Simulation summary

DFT-r2SCAN gives the Zr₃Pt₄(32̄1̄2) surface in R3̄ a work function of 4.14 eV.